Calculated properties

bilayer of PtSSe (Se-Pt-S from the bottom) on H-MoTe2 midway between AbA BcA and AbA CaB stacking, stacking written from the bottom layer up, anion sites capitalized, lattice mismatch fully accommodated by strain by rev-vdW-DF2 (remark: not checked against measurements; sensitive to the choice of valence shells) → total energy relative to the AbA BcA stacking configuration 23.68 meV per unit cell, interlayer distance between facing atomic planes 3.352 Å